Simulation summary

| Crystal | Space group | Case | Theory | ⁶⁹Ga quadrupole coupling constant [MHz] | Voronoi spin population of the atom [electrons] |
|---|---|---|---|---|---|
| IGZO | #10 | Cr_Ga, Ga and Zn ordered in rows, charge +2, spin 1/2, about Cs symmetry, nucleus: Ga with 5 O at 1.86 to 2.10 Å, 3.33 Å from the atom with the most spin, mean of 2 alike | DD-PBE0 on HSE06 geometries | 26.0 | 0.000 |